[r²SCAN] ordered Cs0.5Rb0.5MgSb0.75As0.25 (I4mm), constrained to the Cs2K2Mg4Sb3As lattice: elastic modulus C13 = 13.50 GPa, elastic modulus C33 = 29.52 GPa, elastic modulus C44 = 7.58 GPa, Hill-averaged Poisson ratio = 0.258, longitudinal sound speed in the polycrystalline material = 3.166 km s⁻¹, polycrystalline shear wave velocity = 1.809 km s⁻¹
[r²SCAN] FeV2InN (P4/mmm), on the lattice of FeCo2InN: elastic modulus C13 = 183.6 GPa, elastic modulus C33 = 433.2 GPa, elastic modulus C44 = 141.3 GPa, largest local magnetic moment (spin contribution) = 2.104 μB, Hill-averaged Poisson ratio = 0.322, longitudinal sound speed in the polycrystalline material = 7.192 km s⁻¹